First-principles data

With GW (G₀W₀@PBE), we obtain for rock-salt RbBr in Fm-3m (+2% biaxial strain in the (001) plane, other dimensions held) a calculated smallest direct gap of 6.670 eV. Experimentally, unstrained RbBr (rocksalt, Fm-3m) has a band gap of 7.4 eV.
With PBE, we obtain for BaCu2SnSe4 in #40 (-3% biaxial strain parallel to (001), zero out-of-plane strain) an energy relative to the unstrained cell of 14.69 meV/atom and a mean in-plane stress, positive in tension of -2.954 GPa.